Simulation summary

When a bilayer of α-In2Se3 (fourfold side up) on α-In2Se3 (fourfold side down) midway between AbBcA BcAaB and AbBcA CaBbC stacking (sites lettered from the bottom, anions in capitals) is calculated with HSE06-D3(BJ) on r2SCAN+rVV10 geometries (remark: not checked against measurements; sensitive to the layer spacing, which this method didn't relax), the energy relative to AbBcA BcAaB stacking is 41.25 meV per unit cell.
When a bilayer of α-In2Se3-type Ga2S3 (fourfold side up) on α-In2Se3-type Ga2S3 (fourfold side down) with its upper layer shifted 5/6 of the cell's long diagonal from AbBcA AbCcA stacking (sites lettered from the bottom, anions in capitals, AbBcA BcAaB is at 1/3) is calculated with r2SCAN+rVV10 (remark: not checked against measurements), the energy relative to AbBcA BcAaB stacking is 43.74 meV per unit cell and the perpendicular distance between facing atomic planes of neighbouring layers is 3.454 angstrom.
When a bilayer of α-In2Se3-type In2S3 (fourfold side up) on α-In2Se3-type In2S3 (fourfold side down) midway between AbBcA BcAaB and AbBcA CaBbC stacking (sites lettered from the bottom, anions in capitals) is calculated with optB86b-vdW (remark: not checked against measurements; sensitive to the choice of valence shells), the energy relative to AbBcA BcAaB stacking is 25.99 meV per unit cell and the perpendicular distance between facing atomic planes of neighbouring layers is 3.042 angstrom.
When a bilayer of α-In2Se3-type Ga2Se3 (fourfold side up) on α-In2Se3-type Ga2Se3 (fourfold side down) midway between AbBcA BcAaB and AbBcA CaBbC stacking (sites lettered from the bottom, anions in capitals) is calculated with HSE06-D3(BJ) on r2SCAN+rVV10 geometries (remark: not checked against measurements; sensitive to the layer spacing, which this method didn't relax), the energy relative to AbBcA BcAaB stacking is 34.81 meV per unit cell.